Computed values

crystal & symmetry & case & method & remark & magnetic moment [μ_B/atom] \\
\hline
CrTi2NbN4 & P2/m & - & HSE06 & - & 0.27 \\
rhombohedral NdOF(11-20) slab & R-3m & 3.9 Å thick film & PBEsol & - & 1.00 \\
trigonal KGeVCl$_6$(11-20) slab & P312 & 6.5 Å thick film & HSE06 & - & 0.22 \\
Fe$_2$BaH$_6$ & - & film with its surfaces parallel to the (10-11) planes, thickness t ≈ 9 Å (ordered-cell indices), Cl substitution at the outermost H sites & PBEsol & doubtful: the cells may differ in a second way, such as a distortion that only some of them made, so their differences needn't come from the stated change & 0.55 \\